First-principles data

Sr2Pd6GeSb (space group C2/m) | r²SCAN | maximum ρλ over the transport axes 38.6 ×10⁻¹⁶ Ω m²
Sr2Au3Al4Si (space group P-4m2) | r²SCAN | maximum ρλ over the transport axes 34.5 ×10⁻¹⁶ Ω m²
Zr2VAu (space group P4/mmm) | r²SCAN | maximum ρλ over the transport axes 19.4 ×10⁻¹⁶ Ω m²
Ca3MgIn3 (space group C2/m) | r²SCAN | maximum ρλ over the transport axes 36.0 ×10⁻¹⁶ Ω m²
Y6Mg5Bi (space group Immm) | r²SCAN | maximum ρλ over the transport axes 39.2 ×10⁻¹⁶ Ω m²
NdOs4B4 (space group P4_2/n) | r²SCAN | maximum ρλ over the transport axes 21.9 ×10⁻¹⁶ Ω m²
Sr2MgReN4 (space group P2_1/m) | r²SCAN | maximum ρλ over the transport axes 558 ×10⁻¹⁶ Ω m²
Rh4Pd5Ge4 (space group I4/m) | r²SCAN | maximum ρλ over the transport axes 20.1 ×10⁻¹⁶ Ω m²